| Crystal | Symmetry | System | Method | Remark | Result |
|---|---|---|---|---|---|
| amorphous InGaZnO4 | - | O atom (bonded to 3 In; 3.46 Å from the defect) at interstitial H (charge +1; as a hydroxyl; nearest metals Zn at 2.2 Å, Zn at 2.4 Å, In at 2.5 Å, Ga at 2.7 Å and Ga at 2.8 Å) | LAK on r2SCAN geometries | such values missed their lab check; a learned potential made the glass | quadrupole coupling C_Q of ¹⁷O 5.06 MHz |
| amorphous Ga2O3 | - | Ga atom (bonded to 4 O; 3.84 Å from the defect) at an O vacancy (charge +2; the missing O was bonded to 3 Ga; nearest metals Ga at 2.1 Å, Ga at 2.4 Å, Ga at 3.0 Å, Ga at 3.2 Å and Ga at 3.5 Å) | r2SCAN | such values missed their lab check; a learned potential made the glass; the structure isn't a minimum in HSE06; includes a lasting rearrangement of the glass | quadrupole coupling C_Q of ⁷¹Ga 33.2 MHz; field-gradient asymmetry η 0.21 |
| amorphous Al2O3 with 7.2 OH per nm² | - | reaction O-H* + HfI4 → O-HfI3* + HI, 1.11 nm² cell, gas at 10 Pa | transition-state theory on ωB97M-V//r2SCAN+rVV10 | r2SCAN+rVV10 missed its lab check on sticking probabilities; a higher saddle may lie on the way; a lower path may exist; one patch of a glass that a learned potential made; other bonds change too; the slab has a lower form | log10 of the reverse rate constant in s⁻¹ (250 °C) 11.0; log10 of the reaction probability per collision (250 °C) 0.0 |
| ZrO2 in the tetragonal P42/nmc structure with Be replacing 3.12% of the cations, charge-balanced by vacancies on 1.56% of the O sites | - | coherent with the (111) plane of the polar phase at -2% biaxial strain, in its own most stable orientation, one SQS supercell (Zr31BeO63) | r2SCAN+rVV10 | this method missed its lab check; linear only in small fields | mean static permittivity (at fixed strain) 40.9; static permittivity normal to the film (at fixed strain, with its fourfold axis at about 55° to the film's normal) 50.4; lowest principal static permittivity (at fixed strain) 19.6; middle principal static permittivity (at fixed strain) 38.8; highest principal static permittivity (at fixed strain) 64.4 |
| surface reaction cyclo[CH(SiH)CHCHCHCH]* → cyclo[CH(Si)CHCHCHCH]* + H* on a δ-Ni2Si(100) surface terminated by Ni (axes chosen so that b < a < c) | - | - | rev-vdW-DF2 | not checked against measurements | reaction energy (each species adsorbed separately) -0.16 eV |
| α-cristobalite SiO2(101) slab with single (Q3) silanols at a coverage of 4.9 nm⁻² | - | C atom (in C4H14N3Zr; bonded to 3 H and N; one of 4 alike) of the adsorbed product of the step O-Zr(NMe2)3* + NH3 → O-Zr(NH2)(NMe2)2* + HNMe2 (earlier: Zr(NMe2)4 binds at O-H and loses NMe2 as HNMe2), adsorbate coverage of 0.61 per nm² | r2SCAN ΔSCF on r2SCAN+rVV10 geometries | not checked against measurements; the product may have lower forms | core-level C 1s binding-energy shift (relative to C bonded to 3 H and N in gaseous Zr(NMe2)4) -0.21 eV; initial-state part of the C 1s shift (relative to C bonded to 3 H and N in gaseous Zr(NMe2)4) 0.34 eV; final-state (screening) part of the C 1s shift (relative to C bonded to 3 H and N in gaseous Zr(NMe2)4) -0.55 eV |
| clean W(110) | - | C atom (in C6H5S; bonded to H and 2 C, and to W of the surface; C-C 1.44 Å, C-surface W 2.53 Å; one of 2 alike) of reacted PhSH (split into C6H5S (on W) and H (on W)), adsorbate coverage of 0.88 per nm² | PBEsol ΔSCF on r2SCAN+rVV10 geometries | its lab check passed, but had no case like this; other products may be lower | core-level C 1s binding energy (from the Fermi level, calibrated to one measured line) 284.86 eV |
| nitrogen vacancy (V_N) close to the interface of single-layer MoS2 with h-BN | - | 5.1 Å into the h-BN from interface 2, at a site bonded to 3 B | r2SCAN+rVV10 | one site in one model; shallow levels aren't counted | stable charge across the gap of monolayer MoS2 1 e |
| amorphous indium-zinc oxide (1:5 In:Zn) | - | Zn atom (bonded to 4 O; 3.14 Å from the defect) at interstitial H (charge -1; as H on metal; nearest metals Zn at 1.6 Å, Zn at 1.7 Å, Zn at 2.4 Å, Zn at 2.6 Å and Zn at 3.1 Å) | HSE06 on r2SCAN geometries | such values missed their lab check; a learned potential made the glass; usually not the lowest form at this charge | quadrupole coupling C_Q of ⁶⁷Zn 12.3 MHz |
| tantalum cluster (n = 4) on a bare TiC(100) substrate | - | lowest-energy structure lying parallel to the surface | r2SCAN+rVV10 | - | shortest Ta-Ta distance within the cluster 2.58 Å; shortest distance to a surface C atom 1.99 Å; net Bader charge on the cluster 1.39 e; net Hirshfeld spin moment on the cluster 0.0 μB; adhesion energy against the free cluster frozen in this shape (positive if bound) 13.47 eV |
| antipolar orthorhombic (Pbca) ZrO2 with Y on 6.25% of the cation sites and Ta on 6.25% of the cation sites | - | clamped to the polar phase's (001) plane at 0% biaxial strain, in its own lowest orientation, one quasi-random Zr28Y2Ta2O64 cell | HSE06 on r2SCAN+rVV10 geometries | not checked against measurements | energy relative to the polar Pca21 film -6.3 meV per formula unit |
| cyclo[CH(SiH3)CHCHCHCH](ads) on CoSi2(110), Co/Si-terminated | - | - | RPBE//rev-vdW-DF2 | the same calculation in rev-vdW-DF2 missed its lab check | adsorption energy (negative if bound) -0.17 eV; formation energy (against SiH4(g), CH4(g) and H2(g)) 6.50 eV |
| polar orthorhombic (Pca21) Hf0.5Zr0.5O2 with C on 6.25% of the cation sites | - | stress-free, one quasi-random Hf15Zr15C2O64 cell, single domain, axis 1 the long one and 3 along the polarization as counted from fluorite | HSE06 | not checked against measurements | elastic constant C44 79 GPa; elastic constant C55 71 GPa; elastic constant C66 105 GPa |
| gaseous RhHCl⁺ | - | triplet, rearranged, cation of: chlorohydridorhodium | ωB97X-D3(BJ) | - | Rh-H distance 3.031 Å; Rh-Cl distance 2.462 Å; Cl-Rh-H angle 24 degrees |
| gas-phase abstraction Ru(CH2CHCHCH2)(PhEt) + CH3 → Ru(cyclo[C(CHCH3)CHCHCHCHCH])(CH2CHCHCH2) + CH4 | - | PhEt: ethylbenzene | ωB97X-D3(BJ) | - | C-H distance (reacting bond in the first reactant) 1.10 Å; C-H Mayer bond order (reacting bond in the first reactant) 0.94; Hirshfeld charge on the Ru in the first reactant 0.32 e; Hirshfeld charge on the C at the reaction site in the first reactant -0.07 e |
| Cu | #225 | interstitial sulfur, lowest-energy site, S coordinated by 6 Cu, S from H2S with H2 released | r2SCAN | not checked against measurements | solution energy (without zero-point energy) 2.90 eV; solution energy (with zero-point energy) 2.83 eV |